ωB97X-D3(BJ) predicts that gaseous GaO2⁺ (triplet, cation of: gallium dioxide) (remark: a ground state's spin is unsure) has a distance between the central Ga atom and a coordinating O atom of 1.748 Å and a ∠O–Ga–O of 180 degrees. B3LYP-D4/C-PCM predicts that the intermediate in the aqueous cleavage of the Ga-O bond of Ga(OH)2(H2O)-OZn(OH)(H2O)2 (a cluster model of an oxide of In, Ga, Zn or Sn, such as IGZO or ITO) by HF2⁻ (3 further explicit waters, etchant at 1 mol/L, a path on which the metal first binds the new group; at this point: with the bond whole and a new group other than water on the metal) has a Ga–O_LG distance (LG: leaving group) of 1.875 Å, a length of the new Ga-F bond of 1.829 Å and an angle θ between the newly formed bond and the bond to the leaving group (LG) of 107 degrees. ωB97X-D3(BJ) predicts that gaseous Ga(OH)2⁺ (singlet, cation of: dihydroxogallium) has a distance between the central Ga atom and a coordinating O atom of 1.697 Å and a ∠O–Ga–O of 171 degrees. B3LYP-D4/C-PCM predicts that the first transition state in the aqueous cleavage of the Ga-O bond of Ga(OH)F(H2O)-OGa(OH)2(H2O) (a cluster model of Ga2O3) by H2O2 (keeping its O-O bond) (3 further explicit waters, etchant at 1 mol/L, a path on which the metal first binds the new group; at this point: Ga-O forms) has a Ga–O_LG distance (LG: leaving group) of 1.866 Å, an imaginary-mode frequency νi (magnitude) of 48 cm⁻¹, a length of the partially formed Ga-O bond of 3.318 Å and an angle θ between the incipient bond and the bond to the leaving group (LG) of 74 degrees. PBE0-D3(BJ) gives gaseous Ga(OH)3 a central-atom-to-ligand Ga-O distance of 1.766 Å, a partial charge on the central Ga from IAO population analysis of 1.31 e and a QTAIM atomic charge q(Ga) at the central atom of 1.88 e. B3LYP-D4/C-PCM gives the intermediate formed during Ga–O scission of the Ga₂O₃ model cluster GaF₂(H₂O)-OGa(OH)₂(H₂O) by aqueous HCl (3 further explicit waters, etchant at 1 mol/L, its parts already together, a path on which the metal first binds the new group; at this point: with the bond whole and a new group other than water on the metal) a Ga–O_LG distance (LG: leaving group) of 1.867 Å, a length of the new Ga-Cl bond of 2.180 Å and an angle θ between the newly formed bond and the bond to the leaving group (LG) of 113 degrees. B3LYP-D4/C-PCM gives the second transition state in the aqueous cleavage of the Ga-O bond of Ga(OH)F(H2O)-OGa(OH)2(H2O) (a cluster model of Ga2O3) by H2O2 (keeping its O-O bond) (3 further explicit waters, etchant at 1 mol/L, a path on which the metal first binds the new group; at this point: Ga-O breaks) a Ga–O_LG distance (LG: leaving group) of 2.856 Å and an imaginary-mode frequency νi (magnitude) of 81 cm⁻¹. B3LYP-D4/C-PCM gives TS1 for Ga-O cleavage of GaF₂(H₂O)-OGa(OH)₂(H₂O) (Ga₂O₃ cluster model) by aqueous F⁻ (3 further explicit waters, etchant at 1 mol/L, a path on which the metal first binds the new group; at this point: Ga-F forms) a Ga–O_LG distance (LG: leaving group) of 1.902 Å, an imaginary-mode frequency νi (magnitude) of 107 cm⁻¹, a length of the partially formed Ga-F bond of 2.604 Å and an angle θ between the incipient bond and the bond to the leaving group (LG) of 64 degrees.